formula  symmetry  system  theory  substitution energy [eV]
NbTa2Si2  P4/mbm  niobium-site tungsten, 1 in 6  GGA-PBEsol  0.83
Zn3Ti3N  Fd-3m  nitrogen-site boron, 1 in 4  r2SCAN+D3(BJ)  3.26
Ga2Co2Y  Cmme  yttrium-site zirconium, 1 in 6  GGA-PBEsol  0.60
AlZr3C2 MAX phase  -  zirconium-site bismuth (6-fold site), 1 in 18  r2SCAN+SOC  7.90